Calculated properties

* LiTlMn2Br6 (space group C2/c): r²SCAN+U+rVV10 net magnetization 0.0 μB per atom
* Sr5Al2As6 (space group Pbam): r²SCAN+rVV10 44 component of the elastic stiffness tensor in Voigt notation 33.4 GPa, 55 component of the elastic stiffness tensor in Voigt notation 33.6 GPa, 66 component of the elastic stiffness tensor in Voigt notation 33.1 GPa
* Cs3Rh2Br9 (space group P63/mmc): r²SCAN+rVV10 Cs 5p electron count per atom (filled states) 6.0, centroid of the occupied Cs 5p PDOS (E_VBM = 0) -6.95 eV, Rh 4d electron count per atom (filled states) 7.8, centroid of the occupied Rh 4d PDOS (E_VBM = 0) -1.97 eV, Br 4p electron count per atom (filled states) 5.4, centroid of the occupied Br 4p PDOS (E_VBM = 0) -2.10 eV
* Sc3FePd2 (space group P4/mmm): r²SCAN fractional change in magnetic moment per fractional change in volume 1.70, bulk modulus B 92.2 GPa
* RbSbTe2 (space group R-3m): r²SCAN+rVV10 energy above the ground-state hull 0.0 meV/atom, cohesive energy per atom 2.76 eV per atom, crystal density 5.21 g/cm³, ΔHf (incl. SOC) -0.597 eV per atom
* LiUI4 (space group C2/m): r²SCAN+rVV10 nearest-neighbour Li–I distance 3.03 Å, nearest-neighbour U–I distance 3.08 Å
* Cu2TiS3 (space group C2/m): r²SCAN + spin-orbit coupling r2SCAN gap with SOC 0.41 eV
* ScRu2Al2 (space group P4/mbm): r²SCAN nearest-neighbour Ru–Al distance 2.54 Å, nearest-neighbour Sc–Al distance 2.80 Å
* Ba2CuGe2Si (space group Fmmm): r²SCAN 11 component of the elastic stiffness tensor in Voigt notation 123 GPa, 12 component of the elastic stiffness tensor in Voigt notation 23.9 GPa, 13 component of the elastic stiffness tensor in Voigt notation 26.3 GPa, 22 component of the elastic stiffness tensor in Voigt notation 96.5 GPa, 23 component of the elastic stiffness tensor in Voigt notation 23.2 GPa, 33 component of the elastic stiffness tensor in Voigt notation 124 GPa
* NaTl2CeI6 (space group R3): r²SCAN+U electron density-of-states effective mass 21 m₀, effective density of states at the conduction band edge at 300 K 2.3e+21 per cm³, energy difference from the first conduction band to the next with the same spin 0.00 eV, energy offset to the CBM of the other spin channel 0.89 eV, DOS effective mass m*_DOS (holes) 19 m₀, effective valence band density of states (300 K) 2.1e+21 per cm³
* YSc2In (space group I-4m2): r²SCAN N(EF) 0.47 per eV per atom
* ammonium pentaborate tetrahydrate (NH4B5O6(OH)4·2H2O) (space group Aea2): r²SCAN+rVV10 average electron effective mass 0.60 m₀